[DFT-PBEsol] hexagonal Mn3Sn in P63/mmc, In_Sn center, 1 in 6 (remark: doubtful): net magnetic moment of the simulation cell (spin only) = 29.44 μ_B